Calculated properties

## α-aluminum oxide in R3̄c, zinc–zinc defect pair (ZnAl–ZnAl), charge -1, spin 1/2, about C1 symmetry, nucleus: O with 3 Al at 1.83 to 1.96 Å and 1 Zn at 2.14 Å, 2.48 Å from the atom with the most spin
r2SCAN on HSE06 geometries results
remark: HSE06, which gave the structure, may spread the hole too far
e²qQ/h for ¹⁷O: 1.92 MHz
N↑ − N↓ in the atom's Voronoi cell: 0.124 electrons

## ferroelectric orthorhombic hafnia, hydrogen–silicon defect pair (Hᵢ–Si_Hf), charge 0, spin 1/2, about C1 symmetry, nucleus: O with 1 Si at 1.66 Å and 2 Hf at 2.10 to 2.26 Å, 1.66 Å from the atom with the most spin
PBEsol on HSE06 geometries results
remark: this charge is never the stable one; the electron may be partly the host's own; the sign means little, as η is near 1
e²qQ/h for ¹⁷O: -3.21 MHz